First-principles data

H/Ge(110) at a coverage of one H on every top-layer Ge atom, etch step (*Ge)(*GeH)GeF2 + HF(g) + H2O(g) → (*GeH)GeF3 + *GeH + H2O(g) (HF breaking the Ge-Ge back bond, with H2O as the proton's relay; once the site has reacted with 1 HF), in-plane cell area of 1.36 nm²; r²SCAN+rVV10 (remark: other bonds change too); zero-point energy correction to the barrier relative to the adsorbed reactant: -0.15 eV; ΔZPE (separated reactants → TS): 0.02 eV; vibrational zero-point energy of the separated products relative to that of the separated reactants: -0.03 eV